DFT results

Crystal, Symmetry, System, Theory, Result, measured
Ru2Rh2Ga3Sn2, Cmmm, -, r²SCAN, D_calc 10.03 g/cc; ΔE vs. competing phases 82 meV per atom; cohesive energy 4.68 eV per atom; DOS at EF 0.30 per eV per atom, -
CaLuRh2, Fm-3m, (331) surface, r²SCAN, E_surf 1.42 J/m², -
Ni2B, "I4/mcm, tetragonal", -, r²SCAN, D_calc 8.32 g/cc; ΔE vs. competing phases -20 meV per atom; cohesive energy 5.45 eV per atom; DOS at EF 0.57 per eV per atom, "density = 8.05 g/cm³ (tetragonal, theoretical density)"
fourfold-coordinated vacancy in HfO2 at Δμ(O) = −1 eV, -, -, "VASP (PBEsol, Makov-Payne)", thermal trap depth of the first electron 1.83 eV; relaxation energy (1st e⁻) 1.11 eV; E_bind 0.000 eV, -
MgGaCl3, "R-3, rhombohedral", -, r2SCAN+rVV10, V/N 25.5 Å3/atom, -
LaZnSn, "P6_3/mmc, hexagonal", -, GGA-PBEsol, magnetic moment per atom 0.00 Bohr magnetons per atom, -
BiO(NO3), Pcca, (010) surface, band alignment in G0W0 (on r2SCAN's bands), G₀W₀ ionisation potential (IP) 9.96 eV; G0W0 electron affinity of the most stable surface 5.06 eV, -
BaPoO3, "R-3, rhombohedral", -, r²SCAN, V/N 19.6 Å3/atom, -